First-principles data

Vacancy-mediated migration of K in titanium disilicide [#70] (substitutional on the Si site, paired with V_Si, lattice parameters a < b < c) was studied in optB86b-vdW on r2SCAN geometries (remark: not checked against measurements), where its impurity–vacancy binding energy (positive if attractive) equals 1.62 eV.
Vacancy-mediated migration of Pt in Ru2Al3 [#139] (from substitutional Pt on the Al sublattice plus an Al vacancy, the most stable pair having Pt on an Ru site) was studied in optB86b-vdW on r2SCAN geometries (remark: not checked against measurements; the host rearranges differently round the pair and the lone vacancy), where its impurity–vacancy binding energy (positive if attractive) equals 0.68 eV.
Within RPBE on r2SCAN geometries, vacancy-mediated migration of Ir in OsAl [#221] (occupying the Al lattice site, associated with a missing Al atom) (remark: not checked against measurements; in the lowest pair an atom of Os has filled the Al vacancy and left its own site empty) is found to have an impurity–vacancy binding energy (positive if attractive) of 1.13 eV.
Vacancy-mediated migration of Ag in ruthenium monosilicide [#221] (occupying the Ru lattice site, associated with a missing Ru atom) was studied in RPBE on r2SCAN geometries (remark: not checked against measurements; may not be converged with the cell's size), where its impurity–vacancy binding energy (positive if attractive) equals 0.31 eV.